Computed values

Al-site In (In_Al) in wurtzite AlN (space group P63mc, no. 186) (neutral defects, 1 × 10²⁰ cm⁻³, directionally averaged) was studied in PBEsol (partly with r²SCAN force constants) + T-matrix and Boltzmann transport (remark: the same calculation in r2SCAN missed its lab check), where its phonon thermal conductivity at 300 K with the defect's mass mismatch but unchanged force constants equals 132 W/m·K and its lattice thermal conductivity at 300 K with defect scattering from force-constant changes only equals 233 W/m·K. C-site Ta (Ta_C) in 3C-SiC (q = +1, Ta relaxed off-site, no electron–phonon scattering, defect density 1e20 cm⁻³) was studied in PBEsol (partly with r²SCAN force constants) + T-matrix and Boltzmann transport (remark: the same calculation in r2SCAN missed its lab check on dopants that give free carriers; the defect's scattering is probably a little low; may not be converged in the phonon mesh; from a small supercell, whose images affect the defect strongly), where its lattice thermal conductivity at 300 K with defect scattering from force-constant changes only equals 207 W/m·K. Within PBEsol (partly with r²SCAN force constants) + T-matrix and Boltzmann transport, O-site F (F_O) in β-Ga2O3 (defect of charge +1 on the 3-coordinated O site shared by two Ga octahedra, phonon scattering by electrons and holes omitted, orientational average) (remark: the same calculation in r2SCAN missed its lab check on dopants that give free carriers; the defect's scattering is probably a little low) is found to have a lattice thermal conductivity at 300 K for a defect concentration of 1 × 10¹⁷ cm⁻³ of 17.0 W/m·K, a lattice thermal conductivity κ_L (300 K, 1e18 defects/cm³) of 17.0 W/m·K, a lattice thermal conductivity (LTC) with 1 × 10^19 defects/cm^3 at T = 300 K of 16.9 W/m·K, a lattice thermal conductivity at 300 K for a defect concentration of 1 × 10²⁰ cm⁻³ of 16.0 W/m·K and a lattice thermal conductivity κ_L (300 K, 1e21 defects/cm³) of 12.0 W/m·K. Within r²SCAN + T-matrix and Boltzmann transport, P-site Sb (Sb_P) in zinc-blende InP (charge q = 0, n_def = 1×10²⁰ cm⁻³) (remark: this method missed its lab check) is found to have a κ_lat at 300 K with boundary scattering (L = 20 nm) of 4.09 W/m·K, a κ_lat at 300 K with boundary scattering (L = 100 nm) of 9.20 W/m·K and a κ_lat at 300 K with boundary scattering (L = 1000 nm) of 17.7 W/m·K. O-site F (F_O) in alpha-Al2O3 (space group R-3c, no. 167) (defect charge +1, conc. 1E20 cm-3, w/o free-carrier scattering, directional avg.) was studied in PBEsol (partly with r²SCAN force constants) + T-matrix and Boltzmann transport (remark: the same calculation in r2SCAN missed its lab check on dopants that give free carriers), where its phonon thermal conductivity at 300 K with the defect's mass mismatch but unchanged force constants equals 36.4 W/m·K. Within r²SCAN + T-matrix and Boltzmann transport, a N interstitial (N_i) in cubic diamond (C) ([defect] = 1×10²⁰ cm⁻³, q = +1, ignoring scattering from mobile carriers) (remark: this method missed its lab check on dopants that give free carriers) is found to have a lattice thermal conductivity at 300 K with defect scattering from force-constant changes only (defect mass neglected) of 490 W/m·K. Within r²SCAN + T-matrix and Boltzmann transport, Hf-site As (As_Hf) in m-HfO2 (-1 charge state, excluding phonon scattering by free carriers, isotropic average) (remark: this method missed its lab check on dopants that give free carriers; the defect's scattering is probably a little low; the host's anharmonic force constants fit less well than usual) is found to have a lattice thermal conductivity at 300 K for a defect concentration of 1 × 10¹⁷ cm⁻³ of 13.0 W/m·K, a lattice thermal conductivity κ_L (300 K, 1e18 defects/cm³) of 13.0 W/m·K, a lattice thermal conductivity (LTC) with 1 × 10^19 defects/cm^3 at T = 300 K of 12.9 W/m·K, a lattice thermal conductivity at 300 K for a defect concentration of 1 × 10²⁰ cm⁻³ of 11.7 W/m·K and a lattice thermal conductivity κ_L (300 K, 1e21 defects/cm³) of 7.37 W/m·K. Ga-site Gd (Gd_Ga) in wurtzite GaN (space group P63mc, no. 186) (neutral defects, 1 × 10²⁰ cm⁻³, directionally averaged) was studied in PBEsol (partly with r²SCAN force constants) + T-matrix and Boltzmann transport (remark: the same calculation in r2SCAN missed its lab check; from a small supercell, whose images affect the defect strongly), where its κ_lat at 300 K with boundary scattering (L = 20 nm) equals 16.3 W/m·K, its κ_lat at 300 K with boundary scattering (L = 100 nm) equals 34.8 W/m·K and its κ_lat at 300 K with boundary scattering (L = 1000 nm) equals 58.0 W/m·K. Zn-site Sn (Sn_Zn) in B4 ZnO ([defect] = 1×10²⁰ cm⁻³, q = +2, ignoring scattering from mobile carriers) was studied in HSE06 (partly with r²SCAN force constants) + T-matrix and Boltzmann transport (remark: the same calculation in r2SCAN missed its lab check on dopants that give free carriers; the defect's scattering is probably a little low; the change in the bonds probably reaches beyond the atoms calculated), where its in-plane (⊥ c) lattice thermal conductivity at 300 K equals 38.3 W/m·K and its phonon thermal conductivity parallel to the c-axis at T = 300 K equals 36.7 W/m·K. Within HSE06 (partly with r²SCAN force constants) + T-matrix and Boltzmann transport, Mg-site Cr (Cr_Mg) in B1 MgO (defect density 1e20 cm-3, +1 charge state, 3 unpaired spins, electron-phonon scattering not included) (remark: the same calculation in r2SCAN missed its lab check on dopants that give free carriers; the defect's scattering is probably a little low; leaves out scattering by the defect's spin or reorientation) is found to have a κ_lat at 300 K with boundary scattering (L = 20 nm) of 18.4 W/m·K, a κ_lat at 300 K with boundary scattering (L = 100 nm) of 30.0 W/m·K and a κ_lat at 300 K with boundary scattering (L = 1000 nm) of 40.8 W/m·K. Within HSE06 (partly with r²SCAN force constants) + T-matrix and Boltzmann transport, N-site As (As_N) in beta-Si3N4 (space group P63/m, no. 176) (6h position of the nitrogen sublattice, defect charge +2, arsenic shifted off the lattice site as in a vacancy-interstitial complex, scattering by free carriers ignored, mean over crystal directions) (remark: the same calculation in r2SCAN missed its lab check on dopants that give free carriers; the defect's scattering is probably a little low; this method makes the pure crystal's conductivity far too high) is found to have a lattice thermal conductivity at 300 K for a defect concentration of 1 × 10¹⁷ cm⁻³ of 203 W/m·K, a lattice thermal conductivity κ_L (300 K, 1e18 defects/cm³) of 192 W/m·K, a lattice thermal conductivity (LTC) with 1 × 10^19 defects/cm^3 at T = 300 K of 141 W/m·K and a lattice thermal conductivity at 300 K for a defect concentration of 1 × 10²⁰ cm⁻³ of 60.1 W/m·K. Mg on Ga's site in ZnInGaO4 (space group R3m) (ordered model, charge -1, no free-carrier scattering, averaged over directions) was studied in PBEsol (partly with r²SCAN force constants) + T-matrix and Boltzmann transport (remark: the same calculation in r2SCAN missed its lab check on dopants that give free carriers; the defect's scattering is probably a little low; the real, disordered material conducts heat much less well), where its lattice thermal conductivity at 300 K for a defect concentration of 1 × 10¹⁷ cm⁻³ equals 23.2 W/m·K, its lattice thermal conductivity κ_L (300 K, 1e18 defects/cm³) equals 23.2 W/m·K, its lattice thermal conductivity (LTC) with 1 × 10^19 defects/cm^3 at T = 300 K equals 23.1 W/m·K, its lattice thermal conductivity at 300 K for a defect concentration of 1 × 10²⁰ cm⁻³ equals 22.3 W/m·K and its lattice thermal conductivity κ_L (300 K, 1e21 defects/cm³) equals 18.0 W/m·K. Within r²SCAN + T-matrix and Boltzmann transport, Ni on In's site in bixbyite In2O3 (space group Ia-3) (S6-symmetric In site, charge +1, no free-carrier scattering, 1e20 defects/cm³) (remark: this method missed its lab check on dopants that give free carriers; the change in the bonds probably reaches beyond the atoms calculated) is found to have a phonon thermal conductivity at 300 K with the defect's mass mismatch but unchanged force constants of 13.1 W/m·K. Within HSE06 (partly with r²SCAN force constants) + T-matrix and Boltzmann transport, Ga-site Be (Be_Ga) in zinc-blende GaAs ([defect] = 1×10²⁰ cm⁻³, q = -1, ignoring scattering from mobile carriers) (remark: the same calculation in r2SCAN missed its lab check on dopants that give free carriers; the defect's scattering is probably a little low) is found to have a κ_lat at 300 K with boundary scattering (L = 20 nm) of 6.25 W/m·K, a κ_lat at 300 K with boundary scattering (L = 100 nm) of 13.2 W/m·K and a κ_lat at 300 K with boundary scattering (L = 1000 nm) of 24.8 W/m·K. Within r²SCAN + T-matrix and Boltzmann transport, As-site Sn (Sn_As) in cubic AlAs ([defect] = 1×10²⁰ cm⁻³, q = -1, ignoring scattering from mobile carriers) (remark: this method missed its lab check on dopants that give free carriers) is found to have a phonon thermal conductivity at 300 K with the defect's mass mismatch but unchanged force constants of 61.4 W/m·K.